Calculated properties

## silicon dangling bond back-bonded to three oxygen atoms near the interface of SiO2 with Si0.5Ge0.5(001) coherently strained to Si, 3.6 Å into the amorphous SiO2 from interface 2, total charge 0, reaction: Si-H + HCl → Si-Cl + H2
r²SCAN+rVV10 + transition-state theory with a kT/h prefactor results
remark: one path at one site in one model; not checked against measurements
log10(kf/s⁻¹) with zero-point energy correction at 125 °C: -6.0
log10(kf/s⁻¹) with zero-point energy correction at 400 °C: 2.0

## V_O near the interface of amorphous Al2O3 deposited on monolayer MoS2, 2.6 Å into the amorphous Al2O3 from interface 2, total charge +1, reaction: H in the O vacancy → the vacancy + H on a nearby anion
HSE06+D3(BJ) + transition-state theory with a kT/h prefactor results
remark: one path at one site in one model; not checked against measurements
log10(kf/s⁻¹) with zero-point energy correction at 125 °C: -11.4
log10(kf/s⁻¹) with zero-point energy correction at 400 °C: -1.2
log10 of the backward rate constant in s⁻¹, including ZPE correction, at 125 °C: 6.3
log10 of the backward rate constant in s⁻¹, including ZPE correction, at 400 °C: 9.2

## threefold-coordinated Si atom with one dangling bond and three Si neighbours, near the interface between HfSiO4 and Si(001), 0.6 Å into the Si from interface 1, the upper (001) face of Si against HfSiO4, total charge 0, reaction: Si-H → bare Si + H on a nearby anion
HISS + transition-state theory with a kT/h prefactor results
remark: one path at one site in one model; the same calculation in HSE06 missed its lab check
log10(kf/s⁻¹) with zero-point energy correction at 125 °C: -13.3
log10(kf/s⁻¹) with zero-point energy correction at 400 °C: -2.4

## an O vacancy near the interface of SiO2 on the polar faces of GaN, 1.1 Å into the amorphous SiO2 from interface 2, the N face, (000-1), of GaN against SiO2, total charge 0, reaction: Si-Si + a free H atom → Si• + H-Si, or a bridge of H
HISS + transition-state theory with a kT/h prefactor results
remark: one path at one site in one model; not checked against measurements
log10(kf/s⁻¹) with zero-point energy correction at 125 °C: -0.8
log10(kf/s⁻¹) with zero-point energy correction at 400 °C: 5.1
log10 of the backward rate constant in s⁻¹, including ZPE correction, at 125 °C: -11.8
log10 of the backward rate constant in s⁻¹, including ZPE correction, at 400 °C: -1.5